Calculated properties

When Ni3FeSn2P6O24 (R3) is calculated with r²SCAN+U, the Ni 3d contribution to N(EF) in states per eV per Ni atom is 0.76, the Fe 3d contribution to N(EF) in states per eV per Fe atom is 0.028, the Sn 5s contribution to N(EF) in states per eV per Sn atom is 0.003, the Sn 5p contribution to N(EF) in states per eV per Sn atom is 0.005, the P 3p contribution to N(EF) in states per eV per P atom is 0.008 and the O 2p contribution to N(EF) in states per eV per O atom is 0.27.
We ran r2SCAN meta-GGA on Zn6Au5Mg (Immm) and found that its N(EF) with SOC is 0.22 per eV per atom.
When TiTa2NbB4 (Pmm2) is calculated with r2SCAN meta-GGA, the formation enthalpy is -0.90 eV per atom.
We ran r²SCAN+U on Ra3Mn2IrO9 (R-3m) and found that its magnetization is 0.27 T and its spin polarization at the Fermi level is 100 %.